Calculations on the gas-phase ligand exchange ScBr3 + SiH(CH3)3 → ScHBr2 + SiBr(CH3)3 with collision-limit rate theory on ωB97M-V//ωB97X-D3(BJ) (remark: not checked against measurements; no saddle was found, and the real rate may be far lower) yield a common logarithm of an upper bound on the high-pressure-limit reaction probability per collision at 100 °C of -13.6, a common logarithm of an upper bound on the high-pressure-limit reaction probability per collision at 200 °C of -10.5, a common logarithm of an upper bound on the high-pressure-limit reaction probability per collision at 300 °C of -8.5 and a common logarithm of an upper bound on the high-pressure-limit reaction probability per collision at 400 °C of -7.0.
Calculations on the reaction of HfH2Cl2 with H2 to form HfH3Cl and HCl in the gas phase with collision-limit rate theory on ωB97M-V//ωB97X-D3(BJ) (remark: this method missed its lab check on rates; no saddle was found, and the real rate may be far lower) yield a common logarithm of an upper bound on the high-pressure-limit reaction probability per collision at 100 °C of -28.2, a common logarithm of an upper bound on the high-pressure-limit reaction probability per collision at 200 °C of -22.1, a common logarithm of an upper bound on the high-pressure-limit reaction probability per collision at 300 °C of -18.2 and a common logarithm of an upper bound on the high-pressure-limit reaction probability per collision at 400 °C of -15.4.
With collision-limit rate theory on ωB97M-V//ωB97X-D3(BJ), we obtain for the gas-phase ligand exchange Sc(Me-amd)Cp2 + AlH3 → ScH(Me-amd)Cp + AlH2Cp (Me-amd: N,N'-dimethylacetamidinate) (remark: not checked against measurements; no saddle was found, and the real rate may be far lower; the pair may be trapped as a complex) a common logarithm of an upper bound on the high-pressure-limit reaction probability per collision at 100 °C of -13.7, a common logarithm of an upper bound on the high-pressure-limit reaction probability per collision at 200 °C of -10.4, a common logarithm of an upper bound on the high-pressure-limit reaction probability per collision at 300 °C of -8.3 and a common logarithm of an upper bound on the high-pressure-limit reaction probability per collision at 400 °C of -6.7.
With collision-limit rate theory on ωB97M-V//ωB97X-D3(BJ), we obtain for the gas-phase ligand exchange YCl3 + SiH3N(CH3)2 → Y(N(CH3)2)Cl2 + SiH3Cl (remark: not checked against measurements; no saddle was found, and the real rate may be far lower; the pair may be trapped as a complex) a common logarithm of an upper bound on the high-pressure-limit reaction probability per collision at 100 °C of -9.9, a common logarithm of an upper bound on the high-pressure-limit reaction probability per collision at 200 °C of -7.9, a common logarithm of an upper bound on the high-pressure-limit reaction probability per collision at 300 °C of -6.6 and a common logarithm of an upper bound on the high-pressure-limit reaction probability per collision at 400 °C of -5.8.
With collision-limit rate theory on ωB97M-V//ωB97X-D3(BJ), we obtain for the gas-phase protolysis Ni(acac)2 + (CH3)3CNH2 → Ni((CH3)3CNH)(acac) + Hacac (Hacac: acetylacetone (enol), acac: acetylacetonate) (remark: this method missed its lab check on rates; no saddle was found, and the real rate may be far lower; a ground state's spin is unsure) a common logarithm of an upper bound on the high-pressure-limit reaction probability per collision at 100 °C of -16.2, a common logarithm of an upper bound on the high-pressure-limit reaction probability per collision at 200 °C of -12.7, a common logarithm of an upper bound on the high-pressure-limit reaction probability per collision at 300 °C of -10.5 and a common logarithm of an upper bound on the high-pressure-limit reaction probability per collision at 400 °C of -8.9.
Calculations on the gas-phase ligand exchange Ga(C2H5)3 + Al(CH3)3 → Ga(C2H5)2(CH3) + Al(C2H5)(CH3)2 with ωB97M-V//ωB97X-D3(BJ) (remark: not checked against measurements; no saddle was found, and the real rate may be far lower) yield a common logarithm of an upper bound on the high-pressure-limit reaction probability per collision at 100 °C of -0.1 and a common logarithm of an upper bound on the high-pressure-limit reaction probability per collision at 200 °C of -0.1.
With collision-limit rate theory on ωB97M-V//ωB97X-D3(BJ), we obtain for the gas-phase protolysis Cu(acac)2 + CH3CH(CH3)OH → Cu(CH3CH(CH3)O)(acac) + Hacac (Hacac: acetylacetone (enol), acac: acetylacetonate) (remark: this method missed its lab check on rates; no saddle was found, and the real rate may be far lower) a common logarithm of an upper bound on the high-pressure-limit reaction probability per collision at 100 °C of -12.7, a common logarithm of an upper bound on the high-pressure-limit reaction probability per collision at 200 °C of -9.8, a common logarithm of an upper bound on the high-pressure-limit reaction probability per collision at 300 °C of -8.0 and a common logarithm of an upper bound on the high-pressure-limit reaction probability per collision at 400 °C of -6.7.